Simulation summary

Q: What does RPBE//rev-vdW-DF2 give for HI* → H* + I* on Mo(110) (remark: the saddle is mainly another motion than the bond's breaking)?
A: The activation energy (Ea) relative to the adsorbed reactant state is 0.04 eV and the ETS relative to the gas-phase reactant is -0.27 eV.

Task: estimate the r2SCAN on r2SCAN+rVV10 geometries result for an unsupported (211) nanosheet comprising 5 cationic layers of antipolar Pbca-HfO2 (indexed on a 10.0 × 5.2 × 5.0 Å cell, at +3% biaxial strain, bare) (remark: not checked against measurements).
Answer: surface energy per unit area (mean of both faces, relative to the equally strained crystal) 1.48 J m-2, excess energy over the strain-free bulk monoclinic polymorph (P21/c) 545.8 meV per cation, energy of the equally strained parent crystal relative to the unstrained bulk monoclinic (P21/c) phase 106.6 meV per cation and absolute vacuum-level difference between the two surfaces 0.70 eV

Task: estimate the HSE06 on r2SCAN geometries result for an O atom (bonded to 2 In and 2 Zn at 1.93 to 2.28 Å) in amorphous indium gallium zinc oxide with an atomic ratio of In:Ga:Zn = 1:3:2 (defect-free, quenched sample 1) (remark: such values missed their lab check; a learned potential made the glass).
Answer: C_Q(¹⁷O) 2.89 MHz

Q: What does RPBE on rescaled PBEsol geometries give for Co in P63/mmc?
A: The bulk DOS at the Fermi level is 0.903 states/(eV atom).

Task: estimate the LAK with a full core hole on r2SCAN geometries result for an O atom (neighbours In at 2.11 Å (which has 5 O), In at 2.19 Å (6 O), In at 2.24 Å (5 O), In at 2.33 Å (6 O)) in amorphous indium gallium zinc oxide with an atomic ratio of In:Ga:Zn = 10:1:1 (defect-free, quenched sample 1, 1 eV broadening, energy scale calibrated to ZnO's measured peak) (remark: such values missed their lab check; a learned potential made the glass).
Answer: rising-edge energy at 0.25 Mb in the O K-edge absorption spectrum 531.36 eV, spectral centroid Ec of the oxygen K-edge absorption in the range 528 to 548 eV 538.13 eV, location of the 1st of 2 maxima in the O K-edge absorption cross-section 533.7 eV and photon energy of O K-edge absorption peak 2 of 2 538.2 eV

Q: What does LAK on r2SCAN geometries give for a Ga atom (bonded to 4 O; 2.73 Å from the defect) at an O vacancy (charge +2; the missing O was bonded to 1 In, 1 Ga and 1 Zn; nearest metals Zn at 2.4 Å, In at 2.5 Å, Ga at 2.7 Å, Zn at 3.0 Å and In at 3.2 Å) in amorphous InGaZnO4 of low density (5.53 g/cm³) (remark: such values missed their lab check; a learned potential made the glass)?
A: The ⁷¹Ga C_Q is 19.8 MHz.

Task: estimate the PBEsol + defect scattering theory result for a vanadium atom occupying a Si lattice site in TiSi2 (titanium disilicide) in Fddd (with a the shortest axis and c the longest) (remark: not checked against measurements).
Answer: isotropic average of the dilute-limit defect resistivity per at.% 27.2 μΩ cm per at.%

Task: estimate the ωB97M-V//ωB97X-D3(BJ) result for the gas-phase dissociation AlMe(vinyl)⁻ → AlMe + C2H3⁻ (remark: not checked against measurements).
Answer: energy change on dissociation at 0 K 2.49 eV

Q: What does ωB97M-V//ωB97X-D3(BJ) give for the gas-phase dissociation Zr(NH2)2(NMe2)2⁻ → Zr(NH2)(NMe2)2⁻ + NH2 (remark: not checked against measurements; more diffuse functions might bind the anion more; the ion is at best metastable)?
A: The energy change on dissociation at 0 K is 3.69 eV.

Q: What does HISS give for the nitrogen dangling bond backed by two silicon atoms in the vicinity of the interface between a nitrided SiO2 film and (110)-oriented silicon (0.3 Å into the amorphous SiO2 from interface 2, total charge +1, reaction: N-H + H in a bond of the channel → bare N + H2) (remark: one path at one site in one model; the atom ends bonded to another, not bare; a route with other bond changes is lower; not checked against measurements)?
A: The reverse reaction barrier is 2.01 eV.

Q: What does ωB97M-V/SMD//B3LYP-D4 give for the second transition state in the aqueous cleavage of the Hf-O bond of Hf(OH)2F-OHf(OH)3 (a cluster model of HfO2) by H2O2 (keeping its O-O bond) (3 further explicit waters, etchant at 1 mol/L, a path on which the metal first binds the new group; at this point: H transfer)?
A: The WBI(Hf–O_leaving) is 0.49, the net atomic charge of the hafnium centre from intrinsic atomic orbitals is 1.78 e and the leaving O atom charge (IAO) is -0.81 e.

Task: estimate the r2SCAN on r2SCAN+rVV10 geometries result for a Zn atom (bonded to 3 Ru of the surface) of the adsorbed product of the step ZnEt* → Zn* + Et* (earlier: ZnEt2 dissociates at its bond to Et) on Ru(0001) (clean surface) (coverage 0.99 per nm²) (remark: the product may have lower forms).
Answer: ground-state Bader charge of Zn 0.17 e, net Bader charge of the core-ionized zinc atom, core-hole charge included 0.32 e and gain in QTAIM electron population of the adsorbate due to the core hole (exaggerates the charge transfer) 0.85

Task: estimate the PBE0-D3(BJ)//ωB97X-D3(BJ) result for the gas-phase dissociative electron attachment e⁻ + nPrCHO → CH2CHO⁻ + C2H5 (parent molecule: butanal) (remark: not checked against measurements).
Answer: 0 K thermochemical threshold energy 1.61 eV

Task: estimate the rev-vdW-DF2//r2SCAN+rVV10 result for the reaction O-H* + Hf(NMe2)4 → O-Hf(NMe2)3* + HNMe2 (Hf(NMe2)4 = tetrakis(dimethylamido)hafnium) at a full inhibitor layer of acetic acid (bound by AcOH + OH* → C2H3O2* + H2O; 3.4 per nm²), less one molecule per cell, on amorphous WO3 with 4.1 OH per nm² (a model of tungsten's native oxide) (1.46 nm² cell) (remark: not checked against measurements; from a constrained structure, not a true saddle; may be too low, as electrons probably enter the slab's coarsely sampled conduction band; one patch of a glass that a learned potential made; the constraint may raise the top).
Answer: TS energy relative to separated reactants -0.51 eV, activation barrier from the adsorbed state 0.76 eV and transition-state energy difference between the inhibited and uninhibited surfaces (inhibited − uninhibited, each at its best site) 0.59 eV

Task: estimate the B2GP-PLYP-D3(BJ)//ωB97X-D3(BJ) result for gaseous PCl2(NEt2) (name: dichloro(diethylamino)phosphine) (remark: not checked against measurements; the ion is at best metastable).
Answer: adiabatic ionization energy 8.33 eV

Q: What does LAK + Boltzmann transport with a constant mean free path give for YPdGa2 in Cmcm (r2SCAN structure, axes a < c < b) (remark: not checked against measurements)?
A: The transverse Lorentz-force magnetoresistance Δρ/ρ (mean over three axes, B × MFP = 100 T nm) is 0.74 %, the transverse Lorentz-force magnetoresistance Δρ/ρ (mean over three axes, B × MFP = 1000 T nm) is 24 %, the orbital LMR at B × MFP = 100 T nm (mean of three axes) is 0.27 % and the orbital LMR at B × MFP = 1000 T nm (mean of three axes) is 8.4 %.

Q: What does DFT-r2SCAN give for an excess oxygen atom in a-W2C (mean over cells, without zero-point energy) (remark: not checked against measurements; an unconverged hop may be higher; for H in metallic glasses such barriers are mostly above the measured ones; a learned potential made the glass)?
A: The permeation activation energy EP per atom relative to O2 gas in its triplet state is 0.27 eV and the activation energy for diffusion is 2.47 eV.

Task: estimate the ωB97M-V//ωB97X-D3(BJ) result for the polar dissociation of an isolated GeH2Br2 molecule to GeH2Br⁺ and Br⁻ by electron impact (remark: not checked against measurements).
Answer: 0 K thermochemical threshold energy 7.95 eV

Task: estimate the DFT-PBEsol result for randomly placed Al vacancies in Mo3Al in Pm-3n (3.1 per 100 lattice sites, or 12% of the Al sites).
Answer: electronic density of states at the Fermi energy, N(EF) 0.30 states/(eV atom)

Task: estimate the DFT-r2SCAN result for amorphous indium zinc oxide (2:1 In:Zn) with one O replaced by N (charge -1, as a nitride ion, with N bonded to Zn at 2.02 Å, In at 2.11 Å, In at 2.12 Å, In at 2.16 Å) (remark: a learned potential made the glass; in a larger cell the conduction band may take its electrons).
Answer: highest harmonic frequency from a partial Hessian of the defect atoms only 640 cm-1 and Bader charge of that N -1.50 e

Task: estimate the r2SCAN with HSE06 band edges + a polaron self-interaction correction result for an In atom occupying a Zr lattice site in zircon (ZrSiO4) (remark: this method missed its lab check on levels).
Answer: no-phonon line energy for electron trapping by the defect in charge state 0 5.56 eV, relaxation energy for electron capture in charge state 0 1.25 eV, average phonon energy for electron capture in charge state 0 69 meV, lower bound on the HR factor for electron capture at charge 0 18.1, classical ΔEb for nonradiative electron capture at charge 0 3.70 eV and emission bandwidth at 300 K for electron capture by a center of charge 0 0.74 eV

Q: What does r2SCAN+rVV10 give for NH3 adsorbed on a bare InP(110) slab (coverage 0.68 per nm², intact)?
A: The deformation energy of the surface is 0.11 eV, the energy cost of distorting the adsorbate from its free geometry to its adsorbed geometry is 0.01 eV, the interaction energy of the deformed adsorbate and surface is -1.39 eV, the nonlocal vdW term of the adsorption energy is -0.13 eV, the ΔZPE_ads is 0.11 eV and the highest harmonic wavenumber of the adsorbate is 3548 cm-1.

Task: estimate the ωB97M-V//PBE0-D3(BJ) result for the gas-phase reaction SnH3Me → SnH2Me + H.
Answer: BDE at 298 K 318.3 kJ/mol, G(products) − G(reactants) at 298 K and 1 bar 281 kJ/mol, G(products) − G(reactants) at 500 K and 1 bar 255 kJ/mol and G(products) − G(reactants) at 700 K and 1 bar 228 kJ/mol

Q: What does r2SCAN ΔSCF on r2SCAN+rVV10 geometries give for a Zr atom (in C6H20HfN3O3Zr; bonded to 2 O and 3 N) of the adsorbed product of the step Hf-O-H* + Zr(NMe2)4 → Hf-O-Zr(NMe2)3* + HNMe2 (earlier: HfCl4 binds at O-H and loses Cl as HCl, then H2O replaces the grafted group's Cl with OH, releasing HCl (three times)) on α-cristobalite SiO2(101) surface with 4.9 single silanol groups per nm² (coverage 0.61 per nm²) (remark: its lab check passed, but had no case like this; its calibration, in a metal, may not carry over; the product may have lower forms; less sure for a transition metal in a compound)?
A: The Zr 3d5/2 BE (vs. E_vac of the adsorbate-free surface, one-point calibration to experiment) is 185.92 eV.